Calculated properties

| Formula | Space group | System | Functional | Remark | Result |
|---|---|---|---|---|---|
| B3-type AlN with Sc at 33.3% cation-site occupancy | - | unstressed, disorder represented by a single Al32Sc16N48 quasirandom cell | r2SCAN+rVV10 | not checked against measurements | relative energy with respect to the wurtzite phase 119.3 meV per formula unit |
| the aqueous equilibrium [CrCl4(H2O)2]⁻ ⇌ [CrCl4(OH)(H2O)]²⁻ + H⁺ | - | - | ωB97M-V/SMD//B3LYP-D4 with no outer waters and a literature proton hydration energy | this method missed its lab check; the method's mean absolute error on like measurements is 4.1 log units | dissociation constant (pKa, 25 °C) 8.3; standard Gibbs free energy of reaction at 25 °C 47.2 kJ/mol |
| HBr/α-Al2O3(0001) adsorption system (0.7 molecules nm⁻², initially clean surface) | - | reaction HBr(g) → HBr(surface, split or whole), surface unit cell of 1.37 nm² | rev-vdW-DF2//r2SCAN+rVV10 | not checked against measurements | integral reaction energy at this coverage, averaged from zero coverage -2.06 eV |
| barium-doped tetragonal ZrO2 (space group P42/nmc) with Ba on 3.12% of its cation sites and compensating vacancies on 1.56% of its O sites | - | ε_xx = ε_yy = +3% referred to the polar phase's (111) plane, this phase's own lowest-energy orientation, one SQS realization, Zr31BaO63 | PBEsol | the same calculation in r2SCAN+rVV10 missed its lab check; the tetragonal cell is distorted, and is tetragonal only on average; linear only in small fields | mean static relative permittivity at constant strain 27.7; static permittivity normal to the film at fixed strain, with its fourfold axis at about 55° to the film's normal 26.7; smallest principal value of ε_r^S (static) 21.6; intermediate principal clamped static permittivity ε^S 27.3; largest principal low-frequency dielectric constant, clamped (fixed strain) 34.3 |
| SrTiO3 in its perovskite form | - | (110) thin film, +0.5% in-plane biaxial strain, Cc symmetry | LDA | not checked against measurements; its symmetry isn't settled | strain-induced energy change ΔE from the zero-stress state 3.0 meV per formula unit; average in-plane stress (tensile positive) 1.5 GPa |
| [Cu(S2O3)(H2O)3]⁻ anion in water | - | roughly seesaw, singlet, ligand bound by 1 S; ligand, in any protonation state: thiosulfate | B3LYP-D4/C-PCM with no outer waters | - | oxygen–hydrogen bond length for the most positive hydrogen 0.971 Å; zero-point vibrational energy 229.4 kJ/mol; coordination number of copper 4 |
| reaction BHI(g) → BH(g) + I(g) | - | - | B2GP-PLYP-D3(BJ)//ωB97X-D3(BJ) | not checked against measurements | BDE(0 K) 2.89 eV |
| the reaction SiI2(CH3)2* → SiI(CH3)2* + I* on Cu(111) | - | - | harmonic transition-state theory on r2SCAN+rVV10//rev-vdW-DF2 | the same calculation in rev-vdW-DF2 missed its lab check on barriers; an adsorbate has partly split | log10 of the reverse rate coefficient in s⁻¹ per surface site at 300 °C, for unit coverages of the reacting species -5.9 |
| β-ZrF4 (100) facet | - | ligand transfer F* + HI → I* + HF, which hands I to a top Zr atom (originally bonded to 6 F), surface unit cell of 1.54 nm² | RPBE//r2SCAN+rVV10 | not checked against measurements | adsorption energy E_ads prior to reaction, with negative values for exothermic adsorption 0.29 eV; net reaction energy including product desorption, relative to the separated reactants 0.60 eV; reaction energy with products still adsorbed, relative to the separated reactants 0.60 eV; energy to desorb the gaseous product -0.01 eV |
| process e⁻ + Sn(SH)4 → Sn(SH)3⁻ + SH (DEA, gas phase) | - | - | CCSD(T)//ωB97X-D3(BJ) | not checked against measurements | thermochemical reaction threshold ΔE(0 K) -0.29 eV |
| gaseous TaCl2I | - | name: dichloroiodotantalum | ωB97M-V//ωB97X-D3(BJ) | - | Ta(5d) character of the attached electron's orbital at the anion's equilibrium geometry 83 %; Cl(3p) character of the attached electron's orbital at the anion's equilibrium geometry 12 %; proportion of the added electron's orbital lying outside the occupied shells of the free atoms at the optimized anion geometry 5 %; RMS orbital radius of the additional electron in the relaxed negative ion 1.5 Å |
| aqueous conversion of [Ca(H2PO4)(H2O)7]⁺ (dodecahedral, singlet, ligand bound by 1 phosphoryl O, protonated at phosphoryl O ×2) to [Ca(H2PO4)(H2O)5]⁺ (octahedral, singlet, ligand bound by 1 phosphoryl O, protonated at phosphoryl O ×2) | - | balanced by liquid water; ligand, in any protonation state: phosphate | PBE0-D3(BJ)/SMD//B3LYP-D4 with no outer waters | not checked against measurements | standard free energy change ΔG° at 25 °C -5.4 kJ/mol |
| Pd(111)/w-AlN(0001)/Pd(111) capacitor in short circuit | - | idealized single-domain stack with sharp interfaces, film of 8 cation planes, its in-plane lattice imposed on cubic close-packed Pd | spin-polarized r2SCAN+rVV10 on geometries relaxed without spin | the same calculation in r2SCAN+rVV10 missed its lab check; includes any change in the interface's bonding | change in electron barrier height on polarisation reversal (pointing away from the electrode minus towards it) 0.38 eV |
| H-containing amorphous SiOCN (11 at.% H, simulated as Si40O40N18C10H14) | - | one N2 molecule, at one cell's bottleneck, in a ring of 11 Si, 2 C, 2 N and 7 O atoms, centred 2.24 Å from the nearest atom of the undisturbed glass, closest contact N to H 2.41 Å, at the transition state | r2SCAN+rVV10 | the glass is a bond-switching model; for the intact gas, which may also react with the glass | total Bader charge of the molecule -0.02 e; guest molecule bond length 1.113 Å; max. glass-atom displacement 0.16 Å; E_strain (glass) 0.07 eV |
| SnSr | Cmcm | structure optimized with r2SCAN, axes chosen so that b > a > c | r2SCAN + Boltzmann transport with a constant relaxation time | this method missed its lab check on Hall coefficients for a constant mean free path; the mean Hall coefficient's sign depends on the scattering that is assumed; so anisotropic that a polycrystal's value can lie far from the mean | low-field ordinary Hall constant at 295 K for a field applied along the a direction (positive if hole-like) -9.23 ×10⁻¹⁰ m³/C; ordinary Hall coefficient R_0 at 295 K in a weak field parallel to b (negative for electron-like carriers) 14.4 ×10⁻¹⁰ m³/C; initial slope dρ_H/dB of the ordinary Hall resistivity at 295 K for B ∥ c (negative if electron-like) 2.14 ×10⁻¹⁰ m³/C; ordinary ⟨R_H⟩ (295 K, B → 0, orientation average) 2.44 ×10⁻¹⁰ m³/C |
| MoO2I2* + Al* → MoO2I* + AlI* on Mo(321) (5.4 Al/nm² precoverage) | - | 1.11 nm² surface supercell | rev-vdW-DF2 | - | stretched Mo-I bond length in the TS geometry (bond breaking) 3.49 Å; d(I–Al) at the transition state for the incipient bond 2.96 Å; imaginary frequency of the transition state (magnitude, rigid slab) 38 1/cm; net atomic Bader charges summed over the adsorbate in the transition state -2.60 e; zero-point energy correction to the forward activation energy -0.01 eV |